Computed values

AlLaO5Zr in P4/nmm, #129 by r2SCAN meta-GGA -> volume per atom 13 Å^3/atom